At the BEEF-vdW level, SrMgRh2Ge2 (P4mm, no. 99) shows a density of states within about 0.4 eV of the Fermi energy of 0.410 states/eV per atom.

At the hybrid DFT (HSE06) level, a neutral vacancy on the Nb sublattice (V_{Nb}) (8-fold site) in Nb8Pd (I4/mmm, no. 139) (in the palladium-rich limit, using a cell of 27 atoms) (remark: doubtful: it includes the strain energy of another functional's geometry) shows an E_f of 3.08 eV.

At the r2SCAN+D3(BJ) level, an atomically thin sheet of ScOCl (Pmmn, no. 59) (2 monolayers) shows a VBM depth below vacuum of 8.70 eV.

According to r2SCAN+SOC, the (100) surface of BaBi5 (Immm) (10.1 Å film) (remark: doubtful) has a density of states within about 0.2 eV of the Fermi energy of 0.570 states/eV per atom.

At the DFT (r2SCAN) level, the (0001) surface plane of Nb4W3 (R-3m, no. 166) (13.0 Å slab) shows a surface energy of 3.32 J/m^2.

At the MS-PBEl level, Pb2ZnReO6 (I4/m) shows a density of states within about 0.4 eV of the Fermi energy of 0.337 states/eV per atom, a spin polarization P close to the Fermi level of 60.38 % and a maximum atom-resolved spin moment of 0.818 Bohr magnetons.

At the DFT (PBEsol) level, a neutral N vacancy in RhCo3N (Pm-3m) (40-atom cell) (remark: doubtful) shows a M_tot per cell of 46.7 Bohr magnetons.

According to r2SCAN+SOC, a Si-on-Al substitution (Si_{Al}) (4-fold site) in Ba4CaInAl5 (P-6m2, no. 187) (1 of 20 replaced) has a density of states within about 0.4 eV of the Fermi energy of 0.529 states/eV per atom.

According to TASK, the (11-20) surface plane of CsTlTe (P3m1, no. 156) (9.9 Å slab) has a VBM depth below vacuum of 3.41 eV.

At the DFT (r2SCAN) level, a Sb-on-As substitution (Sb_{As}) in In3AsSSe2 (Pmn2_1, no. 31) (1 of 4 replaced) shows an energy of substitution of 0.58 eV.

According to hybrid DFT (HSE06), the (110) surface plane of ordered Cd0.5Zn0.5Te (Pmc2_1, no. 26) (7.7 Å slab) has a VBM depth below vacuum of 5.79 eV.

At the DFT-LDA level, the (11-20) surface plane of HgZn4S2Te3 (R3m, no. 160) (4.1 Å slab) shows a VBM depth below vacuum of 5.76 eV.

At the DFT (r2SCAN) level, Ga3P2As (C2/m, no. 12) shows a lattice constant a of 13.11 Å, a unit cell dimension b of 3.897 Å, a c of 11.08 Å, a mass per unit volume of 4.509 g/cm³, a ⟨d_NN⟩ of 2.334 Å and a conventional unit cell angle β of 115.8 degrees.

At the hybrid DFT (HSE06) level, the (100) surface plane of La4SnSe3 (I4/mmm, no. 139) (15.4 Å slab) shows a workfunction of 2.73 eV.

According to vdW-DF3-opt1, a sheet of Li2TeCl6 (P-31m) (3 layers) has an electron effective mass of 0.95 m_0.

At the PBEsol+DMFT level, Ba2MoO4 (I4/mmm, no. 139) shows a long-time d-shell moment in the paramagnet (maximum over sites) of 1.017 Bohr magnetons, a maximum instantaneous local moment of a d shell of 1.913 Bohr magnetons and a quasiparticle mass enhancement of 2.210.